First-principles data

| Formula | Symmetry | System | Functional | Remark | Result |
|---|---|---|---|---|---|
| amorphous Si3N4 with 4.3 NH2 and 4.3 NH per nm² | - | surface N atom (bonded to Si, and to Mo of the adsorbate; 0.6 Å below the adsorbate-free surface's top heavy atom) beside reacted MoF6 (split into F5Mo (on N) and F (on Si)), coverage 0.86 per nm² | r2SCAN on r2SCAN+rVV10 geometries | one small patch, and a learned potential made the glass; the surface is metastable, as it has a lower form; other products may be lower | Bader charge of N (ground state) -1.45 e |
| bare Si(100) slab with p(2×2) dimer buckling | - | N atom (bonded to H and 2 C) of intact adsorbed pyrrole, coverage 0.85 per nm² | r2SCAN on r2SCAN+rVV10 geometries | - | Bader charge of N (ground state) -1.08 e; Bader charge of N (with the core hole, counting its charge) -1.14 e; adsorbate's gain of Bader electrons with the core hole (which overstates the charge transfer) 0.50 |
| Ru(0001), with a quarter layer of O in hcp hollows (2×2) | - | N atom (bonded to 3 C) of intact adsorbed NEt3, coverage 0.99 per nm² | r2SCAN on r2SCAN+rVV10 geometries | - | Bader charge of N (ground state) -1.18 e; Bader charge of N (with the core hole, counting its charge) -1.17 e; adsorbate's gain of Bader electrons with the core hole (which overstates the charge transfer) 0.44 |
| alpha-GaN | - | Na substitutional on Ga, charge -2, atom: N with 3 Ga at 1.86 to 1.87 Å and 1 Na at 2.20 Å, 2.2 Å from the defect | DFT (r2SCAN) | - | Bader charge of N (ground state) -1.65 e; change in the Bader charge of N (from the perfect crystal) -0.04 e |
| dried amorphous SiO2, with strained, exposed Si and 1.4 free OH per nm² | - | N atom (bonded to 2 H and C, and to Si of the surface) of intact adsorbed BuNH2, coverage 0.69 per nm² | r2SCAN on r2SCAN+rVV10 geometries | one small patch, and a learned potential made the glass; the surface is metastable, as it has a lower form | Bader charge of N (ground state) -1.37 e; Bader charge of N (with the core hole, counting its charge) -1.30 e; adsorbate's gain of Bader electrons with the core hole (which overstates the charge transfer) 0.14 |
| AlN(10-10), with one NH2 on each top Al and one H on each top N | - | surface N atom (bonded to 3 Al, and to Al of the adsorbate; 1.7 Å below the adsorbate-free surface's top heavy atom) beside the adsorbed product of the step N-H* + AlMe2Cl → N-AlMeCl* + CH4, coverage 1.08 per nm² | r2SCAN on r2SCAN+rVV10 geometries | the product may have lower forms | Bader charge of N (ground state) -2.41 e; Bader charge of N (with the core hole, counting its charge) -1.78 e |
| bare Cu(111) | - | N atom (in C3H11AlN; bonded to 3 C and Al) of reacted AlH3(NMe3) (split into C3H11AlN (on Cu) and H (on Cu)), coverage 1.14 per nm² | r2SCAN on r2SCAN+rVV10 geometries | other products may be lower | Bader charge of N (ground state) -1.27 e |
| tungstenite (WS2) | P63/mmc, no. 194 | N substitutional on S complexed with a vacancy on the S sublattice, 2H polytype, at the measured lattice, charge +1, atom: N with 3 W at 1.94 Å, part of the defect | DFT (r2SCAN) | - | Bader charge of N (ground state) -1.36 e |
| bare NiAl(110) surface | - | N atom (bonded to 2 N, and to Ni of the surface) of intact adsorbed benzotriazole, coverage 1.08 per nm² | r2SCAN on r2SCAN+rVV10 geometries | - | Bader charge of N (ground state) -0.19 e; Bader charge of N (with the core hole, counting its charge) -0.53 e; adsorbate's gain of Bader electrons with the core hole (which overstates the charge transfer) 1.11 |
| bare monoclinic HfO2(-111) | - | N atom (bonded to N) of intact adsorbed N2O, coverage 0.76 per nm² | r2SCAN on r2SCAN+rVV10 geometries | - | Bader charge of N (ground state) 0.49 e |
| bare TiN(100) | - | N atom (in C9H24HfN3; bonded to 2 C and Hf) of the adsorbed product of the step Hf(NEtMe)4 → Hf(NEtMe)3* + NEtMe*, coverage 0.86 per nm² | r2SCAN on r2SCAN+rVV10 geometries | the product may have lower forms; the hole is probably overscreened in this small cell | Bader charge of N (with the core hole, counting its charge) -1.21 e; adsorbate's gain of Bader electrons with the core hole (which overstates the charge transfer) 0.67 |
| amorphous Al2O3 with 7.2 OH per nm² | - | N atom (bonded to H, C and N; donating an H bond to O) of intact adsorbed 1,2,4-triazole, coverage 0.90 per nm² | r2SCAN on r2SCAN+rVV10 geometries | one small patch, and a learned potential made the glass; the surface is metastable, as it has a lower form | Bader charge of N (ground state) -0.90 e; Bader charge of N (with the core hole, counting its charge) -0.95 e; adsorbate's gain of Bader electrons with the core hole (which overstates the charge transfer) 0.13 |
| pristine C54 TiSi2(001) | - | N atom (bonded to 2 Si and 2 Ti of the surface) of adsorbed atomic N, coverage 0.64 per nm² | r2SCAN on r2SCAN+rVV10 geometries | the thin slab distorts; the surface is metastable, as it has a lower form | Bader charge of N (ground state) -2.12 e; Bader charge of N (with the core hole, counting its charge) -1.68 e; adsorbate's gain of Bader electrons with the core hole (which overstates the charge transfer) 0.56 |
| gaseous 1,2,4-triazole | - | N atom (bonded to 2 C), isolated molecule | r2SCAN on r2SCAN+rVV10 geometries | - | Bader charge of N (ground state) -1.25 e; Bader charge of N (with the core hole, counting its charge) -1.10 e |